Simulation summary

Q: What does rMS-RPBEl give for rhombohedral CaAgTeI in R3̄m, No. 166?
A: The harmonic mean of the directional hole effective masses is 0.549 mₑ.

Q: What does r²SCAN give for rhombohedral Cd₂Zn₃Ga₃ in R32, No. 155?
A: The frequency of the lowest Γ-point optical mode (negative values denote imaginary frequencies) is 24.50 1/cm.